Calculated properties

Measurements on Mg2GeO4 (Fd-3m) find a shear modulus of 110 GPa (spinel, single crystal, 298 K), a C11 of 300 GPa (spinel, single crystal, 298 K), a C12 of 118 GPa (spinel, single crystal, 298 K) and a C44 of 126 GPa (spinel, single crystal, 298 K). DFT-HSE06 gives γ-magnesium orthogermanate a polycrystalline shear modulus in the Voigt-Reuss-Hill approximation of 109.7 GPa, a Young's modulus (Voigt–Reuss–Hill average) of 273.6 GPa, a C11 of 298.9 GPa, a C12 of 120.6 GPa, a C44 of 126.0 GPa and a ν (Hill average) of 0.247.
DFT-r2SCAN gives orthorhombic Ni5Pd2Pt in No. 25 a highest spin magnetic moment among all atomic sites of 0.931 μ_B.